First-principles data

- MgSb2O6 (P-31m): r²SCAN magnetic moment 0.00 Bohr magnetons per atom